Formula	Space group	System	Theory	Remark	Result
Ta2CrV2N5	P3m1	uniaxially strained by -0.5% along [0001]	GGA-PBEsol	-	average DOS within approximately ±0.2 eV of the Fermi level 0.238 states/eV per atom; E_strain 0.653 meV per atom; uniaxial stress σ (positive in tension) -4.234 GPa
rock-salt GeC	Fm-3m	+1.5% biaxial strain in the (001) plane	LAK	-	average DOS within approximately ±0.2 eV of the Fermi level 0.392 states/eV per atom; average Fermi velocity 6.842 10⁵ m/s; E_strain 3.591 meV per atom; half-trace of the in-plane stress tensor (compression negative) 3.945 GPa
Co3Cu2	P3m1	-	r²SCAN	-	average DOS within approximately ±0.2 eV of the Fermi level 0.625 states/eV per atom; spin polarization near the Fermi level -56.33 %; maximum atom-resolved spin moment 1.951 Bohr magnetons
rock-salt VN	Fm-3m	-	GGA-PBEsol	-	average DOS within approximately ±0.2 eV of the Fermi level 0.803 states/eV per atom; average Fermi velocity 4.430 10⁵ m/s
EuIn2Si2	P4mm	-	GGA-PBE	doubtful	average DOS within approximately ±0.2 eV of the Fermi level 0.376 states/eV per atom; spin polarization near the Fermi level 45.52 %
1T-RhTe2	P-3m1	-	revPBE	-	average DOS within approximately ±0.2 eV of the Fermi level 0.597 states/eV per atom; average Fermi velocity 5.324 10⁵ m/s
NbSnS2Se2	Cm	[010]–[100] shear strain: +1.8%	LDA	-	average DOS within approximately ±0.2 eV of the Fermi level 0.351 states/eV per atom; E_strain 0.296 meV per atom; shear stress component 0.462 GPa
Ba2ZrTaO6	P4/mmm	uniaxially strained by +2% along [100]	LAK	-	average DOS within approximately ±0.2 eV of the Fermi level 0.206 states/eV per atom